MgGeN2 (R3m) was studied in LDA, where its ΔH_f equals -0.63 eV atom⁻¹.

Within MACE-MPA-0 (machine-learned potential), β-Pd3Mg (Pm-3m) is found to have a ΔH_f of -0.48 eV atom⁻¹.

Cu3NbLi4O8 (C2/m) was studied in revPBE (remark: doubtful), where its ΔH_f equals -1.45 eV atom⁻¹.

Gd2GeSi (Amm2) was studied in PET-OMat-S (machine-learned potential), where its ΔH_f equals -0.80 eV atom⁻¹.

Within LDA, SnTlIn2Ti12 (P-6m2) (remark: doubtful: it includes the strain energy of another functional's geometry) is found to have a ΔH_f of -0.19 eV atom⁻¹.

Tl2SnGeCl6 (Pm) was studied in MS2 (remark: doubtful: it includes the strain energy of another functional's geometry), where its ΔH_f equals -0.97 eV atom⁻¹.

Pt3PdS3Te (Pm) was studied in MACE-MPA-0 (machine-learned potential), where its ΔH_f equals -0.35 eV atom⁻¹.

VTa2C3 (Immm) was studied in PBEsol, where its ΔH_f equals -0.60 eV atom⁻¹.

Within PBE, ZrSiC2 (P63mc) is found to have a ΔH_f of 0.00 eV atom⁻¹.

Within PBE+D3, AlGa2As2Sb (I-4m2) is found to have a ΔH_f of -0.32 eV atom⁻¹.

Within PET-OMat-S (machine-learned potential), MnFePt2Ni4 (Pmm2) is found to have a ΔH_f of -0.20 eV atom⁻¹.

Within LDA, Sc2O2Se (I4/mmm) is found to have a ΔH_f of -3.20 eV atom⁻¹.